Calculated properties

Compound	Case	Functional	Remark	Result
non-crystalline InGaZnO4	Zn atom (bonded to 4 O; 3.92 Å from the defect) at an O vacancy (charge 0; the missing O was bonded to 2 In and 1 Zn; nearest metals In at 1.8 Å, In at 1.8 Å, Zn at 2.9 Å, Zn at 3.4 Å and Ga at 3.6 Å)	LAK on r2SCAN geometries	such values missed their lab check; a learned potential made the glass	QCC C_Q for Zn-67 27.9 MHz
a-In–Ga–Zn–O with cation ratio In:Ga:Zn = 1:3:2	Zn atom (bonded to 5 O; 3.94 Å from the defect) at an O vacancy holding two H (charge +2; as one H on metal and a hydroxyl; the missing O was bonded to 2 In, 1 Ga and 1 Zn; nearest metals Ga at 1.7 Å, In at 2.2 Å, Zn at 2.6 Å, In at 2.7 Å and Ga at 3.7 Å)	LAK on r2SCAN geometries	such values missed their lab check; a learned potential made the glass	QCC C_Q for Zn-67 10.5 MHz
a-In–Ga–Zn–O with cation ratio In:Ga:Zn = 1:1:2	Zn atom (bonded to 4 O at 1.91 to 2.04 Å), melt-quench model no. 6, without defects	r2SCAN with semicore states	such values missed their lab check; a learned potential made the glass	QCC C_Q for Zn-67 -19.3 MHz
a-In–Ga–Zn–O with cation ratio In:Ga:Zn = 1:3:6	Zn atom (bonded to 3 O; to 4 O without the defect; 2.49 Å from the defect) at an O vacancy holding two H (charge +2; as one H on metal and a hydroxyl; the missing O was bonded to 1 In, 1 Ga and 1 Zn; nearest metals Ga at 2.1 Å, Zn at 2.5 Å, In at 2.7 Å, Zn at 3.3 Å and Ga at 3.5 Å)	LAK on r2SCAN geometries	such values missed their lab check; a learned potential made the glass	QCC C_Q for Zn-67 48.3 MHz
a-In–Ga–Zn–O with cation ratio In:Ga:Zn = 5:1:6	Zn atom (bonded to 4 O; 3.08 Å from the defect) at interstitial H (charge -1; as a hydroxyl; nearest metals Zn at 2.4 Å, In at 2.6 Å, In at 2.8 Å, In at 2.9 Å and In at 3.1 Å)	LAK on r2SCAN geometries	such values missed their lab check; a learned potential made the glass; metals trap two of the electrons, and in HSE06 such forms are almost never as stable as charge +1; includes a lasting rearrangement of the glass	QCC C_Q for Zn-67 -14.2 MHz
a-In–Ga–Zn–O with cation ratio In:Ga:Zn = 3:1:2	Zn atom (bonded to 4 O at 1.91 to 2.00 Å) (the higher in coupling of 2 such), melt-quench model no. 1, without defects	HSE06 on r2SCAN geometries	such values missed their lab check; a learned potential made the glass	QCC C_Q for Zn-67 20.9 MHz
amorphous In-Ga-Zn oxide (In:Ga:Zn = 1:1:4)	Zn atom (bonded to 4 O; 3.64 Å from the defect) at interstitial H (charge +1; as a hydroxyl; nearest metals Ga at 2.5 Å, Zn at 2.5 Å, Zn at 2.5 Å, Zn at 2.6 Å and Zn at 2.9 Å)	HSE06 on r2SCAN geometries	such values missed their lab check; a learned potential made the glass	QCC C_Q for Zn-67 12.7 MHz
amorphous indium zinc oxide with an atomic In:Zn ratio of 1:1	Zn atom (bonded to 4 O at 1.96 to 2.07 Å), melt-quench model no. 3, without defects	LAK on r2SCAN geometries	such values missed their lab check; a learned potential made the glass	QCC C_Q for Zn-67 17.9 MHz
a-In–Ga–Zn–O with cation ratio In:Ga:Zn = 2:1:1	Zn atom (bonded to 4 O; 3.34 Å from the defect) at an O vacancy holding two H (charge 0; as two H on metals; the missing O was bonded to 2 In and 2 Zn; nearest metals Zn at 2.0 Å, In at 2.1 Å, In at 2.2 Å, Zn at 2.5 Å and Zn at 3.4 Å)	HSE06 on r2SCAN geometries	such values missed their lab check; a learned potential made the glass	QCC C_Q for Zn-67 -21.4 MHz
amorphous indium zinc oxide with an atomic In:Zn ratio of 1:2	Zn atom (neighbours O at 1.95, 2.00, 2.04 and 2.10 Å; nearest metal Zn at 2.79 Å; 2.59 Å from the defect) at interstitial H (charge +1; as a hydroxyl; nearest metals Zn at 2.4 Å, Zn at 2.6 Å, Zn at 2.6 Å, Zn at 2.6 Å and Zn at 2.7 Å)	LAK on r2SCAN geometries	such values missed their lab check; a learned potential made the glass; the structure isn't a minimum in HSE06; the sign means little, as η is near 1	QCC C_Q for Zn-67 18.9 MHz; EFG tensor asymmetry 0.93
amorphous gallium zinc oxide with an atomic Ga:Zn ratio of 1:5	Zn atom (bonded to 4 O at 1.92 to 2.15 Å), melt-quench model no. 1, without defects	r2SCAN with semicore states	such values missed their lab check; a learned potential made the glass	QCC C_Q for Zn-67 21.5 MHz
amorphous indium zinc oxide with an atomic In:Zn ratio of 1:3	Zn atom (bonded to 4 O; 3.94 Å from the defect) at an O vacancy holding two H (charge +2; as one H on metal and a hydroxyl; the missing O was bonded to 3 In and 1 Zn; nearest metals Zn at 2.1 Å, In at 2.1 Å, In at 2.2 Å, In at 2.7 Å and Zn at 2.8 Å)	r²SCAN	such values missed their lab check; a learned potential made the glass	QCC C_Q for Zn-67 -24.1 MHz; EFG tensor asymmetry 0.57
a-In–Ga–Zn–O with cation ratio In:Ga:Zn = 1:2:1	Zn atom (bonded to 4 O at 1.93 to 2.05 Å), melt-quench model no. 3, without defects	r²SCAN	such values missed their lab check; a learned potential made the glass	QCC C_Q for Zn-67 14.9 MHz; EFG tensor asymmetry 0.89
a-In–Ga–Zn–O with cation ratio In:Ga:Zn = 5:1:3	Zn atom (bonded to 4 O; to 5 O without the defect; 3.17 Å from the defect) at an O vacancy holding two H (charge 0; as two H on metals; the missing O was bonded to 3 In and 1 Zn; nearest metals In at 2.0 Å, In at 2.5 Å, Zn at 2.5 Å, In at 2.7 Å and In at 2.8 Å)	r²SCAN	such values missed their lab check; a learned potential made the glass; includes a lasting rearrangement of the glass	QCC C_Q for Zn-67 26.0 MHz; EFG tensor asymmetry 0.29
a-In–Ga–Zn–O with cation ratio In:Ga:Zn = 4:2:3	Zn atom (bonded to 4 O at 1.96 to 1.99 Å), melt-quench model no. 2, without defects	r2SCAN with semicore states	such values missed their lab check; a learned potential made the glass; the sign means little, as η is near 1	QCC C_Q for Zn-67 7.3 MHz
amorphous gallium zinc oxide with an atomic Ga:Zn ratio of 1:1	Zn atom (bonded to 5 O; 3.31 Å from the defect) at an O vacancy holding two H (charge 0; as two H on metals; the missing O was bonded to 2 Ga and 2 Zn; nearest metals Ga at 1.9 Å, Zn at 2.3 Å, Zn at 2.7 Å, Zn at 3.0 Å and Ga at 3.0 Å)	r²SCAN	such values missed their lab check; a learned potential made the glass	QCC C_Q for Zn-67 -13.6 MHz; EFG tensor asymmetry 0.30
amorphous Ga-Zn oxide (Ga:Zn = 1:2)	Zn atom (with a share of the trapped electrons; neighbours O at 1.96, 2.07 and 2.13 Å; nearest metal Zn at 2.36 Å; 4.11 Å from the defect) at interstitial H (charge -1; as a hydroxyl; nearest metals Zn at 2.4 Å, Ga at 2.4 Å, Zn at 2.4 Å, Zn at 2.7 Å and Zn at 2.7 Å)	HSE06 on r2SCAN geometries	such values missed their lab check; a learned potential made the glass; metals trap two of the electrons, and in HSE06 such forms are almost never as stable as charge +1	QCC C_Q for Zn-67 -26.0 MHz; EFG tensor asymmetry 0.09
a-In–Ga–Zn–O with cation ratio In:Ga:Zn = 3:1:1	Zn atom (bonded to 5 O; 3.12 Å from the defect) at interstitial H (charge -1; as a hydroxyl; nearest metals In at 2.7 Å, In at 2.8 Å, In at 2.9 Å, In at 3.0 Å and Zn at 3.1 Å)	LAK on r2SCAN geometries	such values missed their lab check; a learned potential made the glass; metals trap two of the electrons, and in HSE06 such forms are almost never as stable as charge +1; includes a lasting rearrangement of the glass	QCC C_Q for Zn-67 18.7 MHz
a-In–Ga–Zn–O with cation ratio In:Ga:Zn = 2:2:1	Zn atom (bonded to 4 O; 2.95 Å from the defect) at interstitial H (charge -1; as a hydroxyl; nearest metals Zn at 2.5 Å, Ga at 2.5 Å, In at 2.8 Å, Zn at 2.8 Å and In at 3.0 Å)	r²SCAN	such values missed their lab check; a learned potential made the glass; metals trap two of the electrons, and in HSE06 such forms are almost never as stable as charge +1	QCC C_Q for Zn-67 13.0 MHz; EFG tensor asymmetry 0.16
amorphous In-Ga-Zn oxide (In:Ga:Zn = 10:1:1)	Zn atom (bonded to 4 O; 3.22 Å from the defect) at an O vacancy (charge 0; the missing O was bonded to 3 In; nearest metals In at 2.0 Å, In at 2.1 Å, In at 2.3 Å, In at 2.9 Å and Zn at 3.2 Å)	LAK on r2SCAN geometries	such values missed their lab check; a learned potential made the glass; it may ionize in a larger cell; the sign means little, as η is near 1	QCC C_Q for Zn-67 16.7 MHz
a-In–Ga–Zn–O with cation ratio In:Ga:Zn = 2:1:2	Zn atom (bonded to 4 O; 3.26 Å from the defect) at an O vacancy (charge +2; the missing O was bonded to 1 Ga and 3 Zn; nearest metals Ga at 2.1 Å, Zn at 2.2 Å, Zn at 2.3 Å, Zn at 2.7 Å and Zn at 3.2 Å)	LAK on r2SCAN geometries	such values missed their lab check; a learned potential made the glass; includes a lasting rearrangement of the glass	QCC C_Q for Zn-67 24.1 MHz